Calculated properties

We ran RPBE//rev-vdW-DF2 on CHC on the (111) surface of rhodium (remark: the same calculation in rev-vdW-DF2 missed its lab check) and found that its ΔE_form (ref. CH4(g) and H2(g)) is 3.20 eV.
We ran rev-vdW-DF2 on CH3CHC(O)CHCHCHC adsorbed on Ir(111) (remark: this method missed its lab check) and found that its formation energy w.r.t. CH4(g) + H2O(g) + H2(g) is 5.95 eV.
We ran HSE on interstitial O in amorphous InGaZnO4 of low density (5.24 g/cm³) (at a site where it rests at charge 0 as a peroxide ion, with O bonded to In at 2.14 Å, In at 2.15 Å, and O bonded to Zn at 2.04 Å, In at 2.28 Å, Fermi level at the conduction band minimum, against ½O2) (remark: a learned potential made the glass; not checked against measurements, and a related check on crystals missed; a single hole may be bound too weakly; one site in one model) and found that its ΔEf (charge -1) is 0.25 eV.
We ran HSE on interstitial O in amorphous In-Ga-Zn oxide (In:Ga:Zn = 3:1:1) (mean over 4 sites with 2 In + 1 Ga around the defect's anion, Fermi level at the conduction band minimum, against ½O2) (remark: a learned potential made the glass; not checked against measurements, and a related check on crystals missed) and found that its ΔEf (charge -2) is -0.65 eV.
We ran HSE on interstitial O in amorphous In-Ga-Zn oxide (In:Ga:Zn = 3:2:1) (at a site where it rests at charge 0 as a peroxide ion, with O bonded to Ga at 1.97 Å, Ga at 2.02 Å, Zn at 2.15 Å, and O bonded to In at 2.18 Å, Zn at 2.24 Å, Fermi level at the conduction band minimum, against ½O2) (remark: a learned potential made the glass; not checked against measurements, and a related check on crystals missed; one site in one model) and found that its ΔEf (charge 0) is 0.96 eV and its ΔEf (charge -2) is -0.40 eV.
We ran optB88-vdW//rev-vdW-DF2 on Ti(N(CH3)2)Cp adsorbed on Si-terminated C54-TiSi2(111) (remark: the same calculation in rev-vdW-DF2 missed its lab check) and found that its E_form using solid Ti and CH4, NH3 and H2 gases as references is 4.39 eV.
When N_O in a-In2O3 (at an O site originally bonded to In at 2.02 Å, In at 2.10 Å, In at 2.16 Å, Fermi level at the conduction band minimum, against ½N2 and ½O2) is calculated with DD-PBE0 (remark: a learned potential made the glass; not checked against measurements, and a related check on crystals missed; one site in one model), the ΔEf (charge +1) is 5.33 eV and the ΔEf (charge -1) is 4.41 eV.
We ran DD-PBE0 on a molecule of N2 occupying an interstice in an amorphous oxide of In and Ga in the atomic ratio 3:1 (at a site beside a void where it rests at charge 0 as an N2 molecule, with N bonded to In at 2.41 Å, and N bonded to no metal, Fermi level at the conduction band minimum, against N2 gas) (remark: a learned potential made the glass; not checked against measurements; without dispersion; one site in one model) and found that its ΔEf (charge 0) is 1.84 eV.
When HCOO on Cp-precovered Mo(110) (2.3 Cp/nm²) (1.75 nm² cell) is calculated with RPBE//rev-vdW-DF2 (remark: the same calculation in rev-vdW-DF2 missed its lab check on clean surfaces), the formation energy w.r.t. H2O(g) + CH4(g) + H2(g) is 1.16 eV.
We ran r2SCAN+rVV10//rev-vdW-DF2 on CH2C(C)C(C)CHO adsorbed on Ru(0001) (remark: the same calculation in rev-vdW-DF2 missed its lab check) and found that its formation energy w.r.t. CH4(g) + H2O(g) + H2(g) is 6.86 eV.
We ran HSE06 (relaxed in HSE06) on O interstitial in amorphous In-Ga-Zn-O (In:Ga:Zn = 1:1:4) (at a site where it rests at charge 0 as a peroxide ion, with O bonded to Zn at 2.09 Å, Zn at 2.48 Å, In at 2.58 Å, and O bonded to Zn at 2.07 Å, In at 2.20 Å, In at 2.23 Å, Fermi level at the conduction band minimum, against ½O2) (remark: a learned potential made the glass; not checked against measurements, and a related check on crystals missed; one site in one model) and found that its ΔEf (charge 0) is 1.20 eV, its ΔEf (charge -1) is 0.30 eV and its ΔEf (charge -2) is -0.80 eV.
We ran HISS on an O vacancy near the SiO2/GaN interface, polar faces of GaN (2.7 Å into the amorphous SiO2 from interface 2, the N face, (000-1), of GaN against SiO2, at a site bonded to 2 Si, Fermi level at the VBM of GaN, against O2 molecules) (remark: one site in one model; not checked against measurements) and found that its ΔEf, charge state +1 is 3.07 eV and its ΔEf, charge state 0 is 6.07 eV.